Calculations on the reaction CH(CH3)2* → H* + C3H6(g) (β-hydride elimination; the group's β H atom goes to a surface Ge atom that is two bonds from its site) at the two atoms of one dimer (Ge-CH(CH3)2 and Ge-H) on otherwise clean germanium (001)-(2×1) surface (2.56 nm² cell) with r2SCAN+rVV10 yield a TS distance between the H and Ge atoms that become bonded of 1.62 angstrom, a transition-state interatomic distance of the C–H bond broken in the reaction of 1.90 angstrom, a TS bond length of the shorter of the two Ge–C bonds that are cleaved of 2.32 angstrom, a transition-state interatomic distance of the Ge–C bond broken in the reaction, larger of two values of 3.13 angstrom and a lower bound on the imaginary frequency of the transition state of 542 cm^-1.
With r2SCAN+rVV10, we obtain for the reaction Si-H* + Ge2H6 → Si-GeH3* + GeH4 (ligand exchange on a hydrogen-ended surface; GeH3 = germyl) on Si(100)-(2×1), with one H on each dimer atom (1.18 nm² cell) a saddle-point distance R(H···Ge) of the bond formed in the reaction of 1.72 angstrom, a saddle-point distance R(Ge···Si) of the bond formed in the reaction of 2.97 angstrom, a saddle-point distance R(Si···H) of the bond broken in the reaction of 1.78 angstrom, a Ge-Ge distance at the transition state (a bond that the reaction breaks) of 2.86 Å and a lower bound on the imaginary frequency of the transition state of 418 cm^-1.